DFT results

1. beta-silicon nitride, O–vacancy defect pair (O_N–V_N), N sites: CN = 3 to Si, d_avg = 1.73 Å, and CN = 3 to Si, d_avg = 1.74 Å, M = 0 μB (q = 0), 1 μB (q = -1), metastable at q = -1: HISS (remark: this method missed its lab check) acceptor ionization energy (0/-) 5.15 eV, (0/-) acceptor level below the conduction band 1.48 eV
2. adatom of H on free-standing monolayer WSe2 (2H) under 2% biaxial compression: dielectric-dependent range-separated hybrid r2SCAN (remark: the same atoms are lower as another defect; such values missed their lab check) (+/0) donor level above the valence band 1.07 eV, donor ionization energy (+/0) 1.59 eV, (+1/0) charge transition level relative to the vacuum level -4.63 eV, acceptor ionization energy (0/-) 1.94 eV, (0/-) acceptor level below the conduction band 0.73 eV, (0/-1) charge transition level relative to the vacuum level -3.76 eV